Simulation summary

crystal	space group	case	theory	remark	result
Rb2SnH6	P-3m1	-	PBEsol	-	Debye temperature from elastic wave velocities 248.9 K
Ag2FeVS4	Amm2	-	MACE-MPA-0 (machine-learned potential)	not the ground state; doubtful	Hill shear modulus 8.61 GPa; E_Hill 24.46 GPa; Γ-point frequency of the computational cell's topmost phonon branch 328.5 cm-1; ν_H 0.420; polycrystalline longitudinal sound velocity 3.797 km s⁻¹; isotropic aggregate V_S 1.409 km s⁻¹
Ti3Zn2Ga	Cmmm, orthorhombic	-	PBEsol	-	minimum optical phonon frequency ω_min at the Γ point (imaginary modes negative) 126.4 cm-1
In2AlBSb4	P-42m	-	PBEsol	-	isotropic aggregate V_S 2.209 km s⁻¹; Debye temperature from elastic wave velocities 240.4 K
CdLaYAl	F-43m, cubic	-	LAK	-	computed energy band gap 0.00 eV
Y3CuSnS7	P6_3, hexagonal	under biaxial strain of +3% in the (0001) plane, other dimensions fixed	LDA	-	computed minimum direct energy gap 1.542 eV
LiAlTe2	P-3m1, trigonal	-	PBEsol	-	directionally averaged hole effective mass (harmonic mean) 0.335 m_e; Hill shear modulus 23.30 GPa; E_Hill 58.74 GPa; second-order elastic constant C11 91.12 GPa; second-order elastic constant C12 34.18 GPa
Sr2CuO2Cl	R-3m	-	PBEsol	-	static k value 7.8